- GeMg2N4Si (Pc), +1.5% uniaxial strain along [010]: revPBE+D3 calculated energy band gap 3.33 eV
- MgSe2 (I4/mmm): PBE+D3 calculated energy band gap 0.00 eV
- GaInS6Sc2 (R3): PW91 calculated energy band gap 0.97 eV
- HgMgTe3Zn (P3m1): PBE0@PBE calculated energy band gap 1.73 eV
- BiS4SbSn (R3m), on the lattice of SnBiSbSe4: LDA calculated energy band gap 0.00 eV
- HfO3Sr (Pm-3m), on the lattice of SrTiO3: r2SCAN0 calculated energy band gap 6.70 eV; vs experiment: unstrained HfO3Sr (cubic perovskite, Pm-3m): band gap 6.1 eV
- Sr2TiSnO6 (Pmm2): HSE06 calculated energy band gap 3.84 eV
- L12 NiAu3 (Pm-3m), -1.5% uniaxial strain along [110]: RPBE calculated energy band gap 0.00 eV
- rock-salt BaSe (Fm-3m), +2.4% biaxial strain in the (001) plane: PBE calculated energy band gap 1.96 eV; vs experiment: unstrained BaSe (NaCl type, Fm-3m): band gap 3.42 eV (single crystal, 2 K, indirect, X conduction band to Gamma valence band)
- BaCaHf2O6 (P4/mmm): PBE calculated energy band gap 3.64 eV
- Ge5Si (P3m1), +1% biaxial strain in the (0001) plane: GW (G0W0 from PBE) (remark: doubtful: the step to a band edge, which was taken from another method's bands, may not hold here) calculated energy band gap 0.34 eV
- Cu2S3Sn (Cm), Cm order: PBE calculated energy band gap 0.00 eV
- S3SeSn2 (Cm), +1.2% biaxial strain in the (100) plane: PBE+D3(BJ) calculated energy band gap 0.66 eV
- Cs2GeI6Pb (P4/mmm), at 6 GPa: PBE calculated energy band gap 0.00 eV
- ScBi2InO6 (R-3): HSE06 calculated energy band gap 3.90 eV
- HfZrO4 (Cmmm): HSE06@PBE calculated energy band gap 5.54 eV
- Sb2Se2Te (R-3m), on the lattice of Ga2Se2Te: PBE+D3(BJ) calculated energy band gap 0.00 eV
- AlCu2O4Sc (C2/m): PBE+U calculated energy band gap 2.35 eV
- GeSi7 (Cmm2), at 3 GPa: GFN1-xTB (tight binding) (remark: doubtful: the gap is so narrow that the bands may be crossed or inverted) calculated energy band gap 0.05 eV
- ZrTi2SnS8, sheet: PBEsol calculated energy band gap 0.31 eV
- AgCl2Cu (P3m1), at 6 GPa: HSEsol calculated energy band gap 1.95 eV
- ReAu2Cl6 (R-3): HSE06@PBE (remark: not the ground state) calculated energy band gap 1.81 eV
- LaNi3Pb2 (P6/mmm), at 1.5 GPa: PBE calculated energy band gap 0.00 eV
- cubic HfO2 (Fm-3m): GW (G0W0 from LDA) calculated energy band gap 5.52 eV; vs experiment: HfO2 (phase not stated): band gap 5.68 eV